InGaSb2 [Cm], (010) surface, 11.4 Å film | PBE+D4 | WF 4.3 eV
LuN (lutetium nitride) [Fm-3m], (001)-oriented surface, slab thickness = 11.8 Å | LDA | WF 3.5 eV
ordered NbAs0.5P0.5 [Imm2], (010)-oriented surface, slab thickness = 5.1 Å | PBE | WF 4.4 eV
intermetallic HfNi3 [R-3m], (0001)-oriented surface, slab thickness = 12.7 Å | r2SCAN | WF 4.6 eV